Calculated properties

Calculations on orthorhombic Al3 Cu6 Mo1 Ta2 (Cmmm, no. 65) with HSEsol+SOC yield a DOS near E_F (about ±0.4 eV) of 0.302 states/eV per atom and a mixing enthalpy with respect to P4/mmm TaCu2Al and P4/mmm MoCu2Al of -28.24 meV/atom. With DFT-PBEsol, we obtain for cubic Ba1 Ca1 O6 Sn1 Ti1 (F-43m, no. 216) a highest Γ-point phonon frequency of the simulation cell of 805.9 cm^-1.